Calculated properties

[r2SCAN] non-crystalline InGaZnO4 formed by cooling at 270 kelvin per picosecond, O atom (bonded to 3 In and 1 Ga; 2.62 Å from the defect) at an O vacancy holding one H (charge +1; as H on metal; the missing O was bonded to 2 In and 2 Zn; nearest metals In at 1.9 Å, In at 2.4 Å, Zn at 2.8 Å, Zn at 2.8 Å and Zn at 3.0 Å) (remark: not checked against measurements; a learned potential made the glass; without the cell's charged background, about 0.2 eV higher per unit of positive charge; with the core hole its sign may differ): initial-state oxygen 1s core-electron binding energy minus its mean value in the film without defects = 1.00 eV, change in the atom's initial-state O 1s binding energy on introducing the defect = 0.00 eV